DFT results

When cubic Cu3InSe4Ti (space group P-43m, No. 215) is calculated with PBEsol, the volume is 23.4 Å³/atom.
We ran r2SCAN+rVV10 on neutral interstitial O in cubic PdZn7 (space group Fm-3m, No. 225) (Pd-rich limit, 32-atom supercell) and found that its defect formation energy is -1.33 eV.
When the (10-11) facet of hexagonal Ge6MgNi6 (space group P6/mmm, No. 191) (film thickness 3.8 Å) is calculated with HSE06, the work function is 4.63 eV.
We ran r²SCAN on monoclinic Al3Nb2 (space group C2/m, No. 12) and found that its shortest distance between two atoms is 2.684 Å.
We ran vdW-DF-cx on tetragonal Ir2Ta (space group I4_1/amd, No. 141) (remark: doubtful: it includes the strain energy of another functional's geometry) and found that its energy of formation is -0.66 eV/atom.
We ran LDA on Cd2SnO4 (space group C2/m) and found that its hole mass (harmonic mean over directions) is 1.255 m_e.
When a neutral Ca-on-Sb antisite in hexagonal CaSb (space group P6_3/mmc, No. 194) (Sb-rich limit, 32-atom supercell) is calculated with PET-OMat-S+D3(BJ) (machine-learned potential), the defect formation energy is 2.97 eV.
We ran r²SCAN on NaLiMg4In2Se8 (space group Pm) and found that its mean electron mass is 0.20 m_e.
When Nb substituting for Ti in Ti2VMo2 (space group R-3m) (1 in 14) is calculated with PBEsol, the density of states within about 0.4 eV of the Fermi level is 1.204 states/eV per atom.
We ran r²SCAN on monoclinic CdHK2Sb (space group P2_1/m, No. 11) and found that its mean electron mass is 0.28 m_e.
When neutral interstitial B in tetragonal GeIr4Si3Y2 (space group P-4m2, No. 115) (30-atom supercell) is calculated with r2SCAN+SOC, the density of states within about 0.4 eV of the Fermi level is 0.370 states/eV per atom.
We ran r²SCAN on the (100) facet of tetragonal PtZn3 (space group I4/mmm, No. 139) (film thickness 5.6 Å) and found that its mean distance to the nearest neighbour is 2.619 Å, its distance between the film's outermost nuclei is 3.898 Å and its shortest distance between two atoms is 2.545 Å.